Calculated properties

Q: What does HSE06 give for AlNbO4 (P2/c)?
A: The lattice parameter along the a axis is 4.529 Å, the b lattice parameter is 5.441 Å, the lattice parameter c is 4.855 Å, the volumetric mass density is 5.108 g cm⁻³, the average nearest-neighbor distance is 1.887 Å and the angle between the a and c axes of the conventional cell is 91.66 °.

Q: What does r2SCAN give for orthorhombic HfRhAs (Pnma)?
A: The lattice parameter along the a axis is 6.578 Å, the b lattice parameter is 3.901 Å, the lattice parameter c is 7.564 Å, the volumetric mass density is 12.19 g cm⁻³, the average nearest-neighbor distance is 2.569 Å and the shortest nearest-neighbor distance is 2.485 Å.